compound & space group & case & functional & remark & result \\
\hline
surface reaction C2H2_ads → CHC_ads + H_ads on single-crystal Co(0001) & - & - & optB88-vdW//rev-vdW-DF2 & the same calculation in rev-vdW-DF2 missed its lab check & activation barrier relative to the adsorbed reactant 0.98 eV; apparent activation energy relative to the gas-phase reactant -1.78 eV \\
excess Mo atom in non-crystalline Al2O3 & - & charge +2, Fermi level at the gap centre, ⟨lowest-energy site⟩ averaged over the simulation cells & r²SCAN+rVV10 on r²SCAN geometries & not checked against measurements; a learned potential made the glass; the glass settled further in some cells & E_sol vs. bulk Mo 2.55 eV; E_sol (ref. free Mo atom) -3.44 eV \\
gas-phase DI channel e⁻ + GaFBr → 2e⁻ + GaF⁺ + Br & - & - & B2GP-PLYP-D3(BJ)//ωB97X-D3(BJ) & not checked against measurements & thermochemical threshold at 0 K 11.87 eV \\
cubic Cu & Fm-3m, No. 225 & adsorbed atomic O on the (111) surface, unreconstructed stepped (332) surface, 11.7 Å wide terraces, close-packed B steps with triangular microfacets, O adsorbed in hcp hollows at the step every 7.6 Å, each bound to 1 edge Cu and 2 terrace Cu & DFT-PBEsol & not checked against measurements; on a coarse k-mesh; may be a saddle & energy relative to the most stable step site 0.32 eV \\